First-principles data

1. TaRh3 intermetallic (P63/mmc): DFT-r2SCAN formation energy -0.6 eV atom⁻¹
2. Tl2KGaF6 (thallium potassium gallium fluoride) (Fm-3m): DFT-PBEsol formation energy -2.4 eV atom⁻¹
3. FrYTe2 (francium yttrium telluride) (P63/mmc): DFT (LDA) formation energy -1.4 eV atom⁻¹
4. VBiO5 (vanadium bismuth oxide) (C2/c): DFT-PBEsol formation energy -1.5 eV atom⁻¹
5. GaAlSb2 (gallium aluminum antimonide) (C2/m): vdW-DF-C09 formation energy 0.0 eV atom⁻¹
6. HfB (hafnium monoboride) (Cmcm): PET-OMAD-S (machine-learned potential) formation energy -0.8 eV atom⁻¹; vs measured: HfB (phase not stated): formation enthalpy = -1.02 eV/atom (298 K)
7. SrNiAuZn intermetallic (R3m): DFT-HSE06 formation energy -0.3 eV atom⁻¹
8. CsGaTe2 (cesium gallium telluride) (P-1): WC (remark: doubtful: it includes the strain energy of another functional's geometry) formation energy -0.7 eV atom⁻¹